According to r²SCAN+rVV10, the (100) surface plane of Ni7Al in I4/mmm, no. 139 (film 8.7 angstroms in thickness) has a net magnetic moment μ of 0.50 Bohr magnetons per atom.
At the DFT-HSE06 level, a neutral missing In atom (site 1 of 2) in In3Ga2AlSb6 in P2, no. 3 (24-atom supercell, elemental reference states) (remark: doubtful: it includes the strain energy of another functional's geometry) shows a formation energy of 3.02 eV.
At the HSE03 level, Hf3Zr6N in Cmc21, no. 36 shows a DOS within ~0.4 eV of EF of 0.596 states/eV per atom.
According to DFT-PBEsol, an Al atom occupying a Zn lattice site in Sr2RuZnO6 in C2/m, no. 12 (substitution level 1/4) has a DOS within ~0.4 eV of EF of 0.350 states/eV per atom, a degree of spin polarisation around EF of 63.83 %, a net spin magnetic moment per cell of 8.987 μB and a largest on-site spin moment of 1.203 μB.
According to DFT-r2SCAN, a neutral Au antisite on the Ca site in CaAu2GaGe in P4/nmm, no. 129 (supercell of 30 atoms) has an average outward relaxation of the first-neighbor shell around the defect of 0.011 angstrom and a maximum host-atom displacement Δr_max of 0.106 angstrom.
At the DFT-PBEsol level, YNiCu in Pmma, no. 51 shows a cell volume per atom of 17.2 Å³/atom.
According to DFT-PBEsol, the (11-20) surface plane of Co2Ni7 in P-31m, no. 162 (film 6.4 angstroms in thickness) has a surface energy σ of 2.72 J/m².
According to HSE12+SOC, Y2TaNbN4O2 in Pm, no. 6 has a harmonic mean of the directional hole effective masses of 0.872 m0, a Hill-averaged shear modulus GH of 75.01 GPa, a polycrystalline Young's modulus (Hill) of 198.3 GPa, a highest Γ-point phonon frequency of the simulation cell of 909.2 cm-1, a mixing enthalpy with respect to Pmc21 YNbN2O and Pmc21 YTaN2O of 0.456 meV atom⁻¹ and a polycrystalline Poisson's ratio ν (Hill average) of 0.322.
According to mBEEF, the (010) surface plane of Sc2Se3 in P21/m, no. 11 (film 3.8 angstroms in thickness) has a valence band maximum below the vacuum level of 6.54 eV.
At the DFT-PBEsol level, a neutral Cu antisite on the Mg site in MgLa2Cu2 in P4/mbm, no. 127 (30-atom supercell, elemental reference states) shows a formation energy of 0.58 eV.
According to HSE06+D3(BJ), a neutral In vacancy (site 2 of 8) in In8Se7S in P3m1 (48-atom cell) has a calculated energy separation between the highest filled and lowest empty states of 0.000 eV.
According to DFT-r2SCAN, the (100) surface plane of MgHg2Se3 in Imm2, no. 44 (film 4.3 angstroms in thickness) has a conduction band minimum below the vacuum level of 3.93 eV.
According to HISS, Se substituting for O in Bi2CuO4 in P4/ncc (1 in 16) (remark: not the ground state) has a calculated largest eigenvalue gap in the neighborhood of the Fermi level of 2.687 eV, a calculated energy separation between the highest filled and lowest empty states of 2.687 eV, a net spin magnetic moment per cell of 4 μB and a largest on-site spin moment of 0.750 μB. When undoped Bi2CuO4 (P4/ncc) is measured, the band gap is 1.7 eV.
At the DFT-HSE06 level, a neutral missing Al atom in InGa2AlP4 in Pmm2, no. 25 (supercell of 32 atoms) (remark: doubtful: the moment doesn't fit the electron count, so bands are partly filled on this k-mesh) shows a calculated largest eigenvalue gap in the neighborhood of the Fermi level of 1.463 eV, a calculated energy separation between the highest filled and lowest empty states of 0.000 eV, a net spin magnetic moment per cell of 1.502 μB and a largest on-site spin moment of 0.325 μB.
At the DFT-HSE06 level, a Ti atom occupying an In lattice site in chalcopyrite AgInS2 (substitution level 1/10) (remark: doubtful) shows a calculated largest eigenvalue gap in the neighborhood of the Fermi level of 1.218 eV. When undoped AgInS2 (chalcopyrite, I-42d) is measured, the band gap is 1.88 eV (300 K, direct).
According to DFT (LDA), an atomically thin sheet of MnC2O6 in R-3, no. 148 (1-layer slab) has a largest on-site spin moment of 2.937 μB.
At the sX-LDA level, an atomically thin sheet of SbAsTe3 in Pnma, no. 62 (2 ML) shows a valence band maximum below the vacuum level of 5.14 eV.
According to DFT-r2SCAN, the (110) surface plane of PtIn5 in I4/mcm, no. 140 (film 7.0 angstroms in thickness) has a surface energy σ of 0.57 J/m².
At the HISS level, a neutral Si-on-Sn antisite (site 1 of 2) in Si5GeSn4 in I-4m2 (30-atom cell) shows a calculated largest eigenvalue gap in the neighborhood of the Fermi level of 1.006 eV and a calculated energy separation between the highest filled and lowest empty states of 1.006 eV.
According to DFT-r2SCAN, a neutral In antisite on the Ag site (site 1 of 2) in Ag2In in Pnma, no. 62 (supercell of 24 atoms) has an average outward relaxation of the first-neighbor shell around the defect of 0.044 angstrom and a maximum host-atom displacement Δr_max of 0.109 angstrom.
At the DFT-HSE06 level, the (11-20) surface plane of BaMgBiH in P3m1, no. 156 (film 7.2 angstroms in thickness) shows a surface energy σ of 0.57 J/m².
According to DFT-HSE06, a neutral missing Ti atom in TiCuAl in P-6m2, no. 187 (supercell of 36 atoms) has a DOS within ~0.4 eV of EF of 0.539 states/eV per atom.
According to DFT-PBEsol, PtPdV6SiGe3 in Pm, no. 6 has a cell volume per atom of 13.6 Å³/atom.
At the DFT-r2SCAN level, a neutral missing Si atom (14-fold site) in ZrTiGeSi3 in C2221, no. 20 (36-atom supercell, elemental reference states) shows a formation energy of 2.10 eV.